Li2AgSbBr6 (R3) | r²SCAN+rVV10 | nearest-neighbour bond length d(Li–Br) 2.63 Å | nearest-neighbour bond length d(Ag–Br) 2.78 Å | nearest-neighbour bond length d(Sb–Br) 2.79 Å
intermetallic CrPd5 (P-62m) | r²SCAN | NN Pd–Pd separation 2.74 Å | nearest-neighbour bond length d(Cr–Pd) 2.75 Å
strontium yttrium cobalt oxide Sr3YCo2O8 (Pm) | r²SCAN+U | nearest-neighbour bond length d(Co–O) 1.89 Å | nearest-neighbour bond length d(Y–O) 2.30 Å | nearest-neighbour bond length d(Sr–O) 2.41 Å
RbKAu2F8 (I-4) | r²SCAN | nearest-neighbour bond length d(Au–F) 1.93 Å | nearest-neighbour bond length d(K–F) 2.68 Å | nearest-neighbour bond length d(Rb–F) 2.89 Å
cesium thallium copper bromide Cs2TlCuBr5 (Cmc2_1) | r²SCAN+U+rVV10 | nearest-neighbour bond length d(Cu–Br) 2.38 Å | nearest-neighbour bond length d(Tl–Br) 2.90 Å | nearest-neighbour bond length d(Cs–Br) 3.48 Å
Ti9Mn2Ru18B8 (P4/mbm) | r²SCAN | nearest-neighbour bond length d(Ru–B) 2.15 Å | NN Mn–Mn separation 2.46 Å | nearest-neighbour bond length d(Ti–Ru) 2.54 Å | nearest-neighbour bond length d(Ti–B) 2.62 Å
calcium nickel arsenide Ca2Ni3As4 (P4mm) | r²SCAN | nearest-neighbour bond length d(Ni–As) 2.35 Å | nearest-neighbour bond length d(Ca–As) 3.08 Å
intermetallic Fe3Pd3Pt2 (Cmmm) | r²SCAN | nearest-neighbour bond length d(Fe–Pd) 2.62 Å | nearest-neighbour bond length d(Fe–Pt) 2.68 Å
NiIr3Ga3 (Cmmm) | r²SCAN | nearest-neighbour bond length d(Ni–Ga) 2.53 Å | nearest-neighbour bond length d(Ir–Ga) 2.54 Å
CuSc2B4O10 (P21/c) | r²SCAN+U | nearest-neighbour bond length d(B–O) 1.43 Å | nearest-neighbour bond length d(Cu–O) 1.92 Å | nearest-neighbour bond length d(Sc–O) 2.04 Å
calcium vanadium oxide CaV4O10 (Pmm2) | r²SCAN+U | nearest-neighbour bond length d(V–O) 1.57 Å | nearest-neighbour bond length d(Ca–O) 2.33 Å
mercury ruthenium fluoride Hg3RuF6 (P-31m) | r²SCAN | nearest-neighbour bond length d(Ru–F) 1.88 Å | nearest-neighbour bond length d(Hg–F) 2.94 Å | NN Hg–Hg separation 2.95 Å
δ-LiAlO2 | r²SCAN | nearest-neighbour bond length d(Al–O) 1.88 Å | nearest-neighbour bond length d(Li–O) 1.94 Å
intermetallic CaMg2Ag (P4/nmm) | r²SCAN | nearest-neighbour bond length d(Mg–Ag) 2.86 Å | nearest-neighbour bond length d(Ca–Ag) 3.15 Å
CaMnFeAs2 (I-4m2) | r²SCAN | nearest-neighbour bond length d(Fe–As) 2.47 Å | nearest-neighbour bond length d(Mn–As) 2.47 Å | nearest-neighbour bond length d(Ca–As) 3.23 Å
GeN4H10F6 (P2_1/c) | r²SCAN+rVV10 | nearest-neighbour bond length d(N–H) 1.02 Å | nearest-neighbour bond length d(Ge–F) 1.79 Å